monolayer SnS2 on a polar monolayer of CuGaP2Se6 (√3×√3 on 1×1 cells, rotated by 30°, the polar layer strained to fit, the polar layer's dipole away from SnS2, which lies on its side without the Cu) was studied in rev-vdW-DF2 with spin-orbit coupling (remark: not checked against measurements), where its valence band offset (SnS2 VBM minus polar-layer VBM) equals -0.939 eV, its valence band maximum of SnS2 relative to the vacuum level below the polar layer equals -6.456 eV, its CBM of SnS2 relative to the CBM of the polar layer equals -0.076 eV and its SnS2 CBM referenced to the vacuum level on the polar-layer side equals -4.914 eV. Within rev-vdW-DF2, monolayer ZrSe2 on a polar monolayer of CuBiP2Se6 (√3×√3 on 1×1 cells, rotated by 30°, the polar layer strained to fit, the polar layer's dipole away from ZrSe2, which lies on its side without the Cu) (remark: not checked against measurements) is found to have a valence band offset (ZrSe2 VBM minus polar-layer VBM) of 0.305 eV, a valence band maximum of ZrSe2 relative to the vacuum level below the polar layer of -5.318 eV, a CBM of ZrSe2 relative to the CBM of the polar layer of -0.476 eV and a ZrSe2 CBM referenced to the vacuum level on the polar-layer side of -4.874 eV.